DFT results

Q: What does PET-OMAD-S (machine-learned potential) give for Ga$_2$In$_2$PAs$_3$ [Pmm2] (remark: without LO-TO splitting)?
A: The highest phonon wavenumber at q = 0 (without LO–TO splitting) is 320 cm⁻¹.

Q: What does SevenNet-l3i5 (machine-learned potential) give for MnBaGe [P4/nmm] (at a pressure of 1 GPa) (remark: doubtful: it relaxed to a cell whose proportions differ from the given one's by over 8%; without LO-TO splitting)?
A: The highest phonon wavenumber at q = 0 (without LO–TO splitting) is 241 cm⁻¹.

Q: What does BEEF-vdW give for Ge$_3$S$_2$Se$_4$ [P-3m1] (remark: without LO-TO splitting)?
A: The highest phonon wavenumber at q = 0 (without LO–TO splitting) is 361 cm⁻¹.

Task: estimate the PET-MAD-S 1.6 (machine-learned potential) result for Al$_5$NP$_4$ [Imm2] (remark: without LO-TO splitting).
Answer: highest phonon wavenumber at q = 0 (without LO–TO splitting) 659 cm⁻¹